When As₄Te₃ (R3̄m, rhombohedral) is calculated with DFT (r2SCAN), the volume is 26.6 Å³/atom.